Q: What does SOGGA give for BiSb3Sc6Te2 (space group C2, #5) (remark: doubtful: it includes the strain energy of another functional's geometry)?
A: The E_f is -1.0 eV/atom.

Task: estimate the GGA-PBEsol result for Ga3NiSr (space group I4mm, #107).
Answer: E_f -0.5 eV/atom

Task: estimate the HSE result for BPTa2 (space group P6_3/mmc, #194) (remark: doubtful: it includes the strain energy of another functional's geometry).
Answer: E_f -1.0 eV/atom

Task: estimate the HSE result for Ni4Si4Ti2Zr (space group Immm, #71).
Answer: E_f -0.9 eV/atom

Q: What does GGA-PBEsol give for MnPdAu4Ni6 (space group Pmm2)?
A: The E_f is 0.1 eV/atom.

Q: What does HSE give for IrZr3 (space group Pm-3n, #223) (remark: doubtful: it includes the strain energy of another functional's geometry)?
A: The E_f is -0.5 eV/atom.

Task: estimate the GGA-PBEsol result for Cu3Ni2Pt (space group R-3m, #166).
Answer: E_f 0.0 eV/atom

Task: estimate the HSE result for Pb3SSe5Sn2 (space group C2/m, #12) (remark: doubtful: it includes the strain energy of another functional's geometry).
Answer: E_f -0.4 eV/atom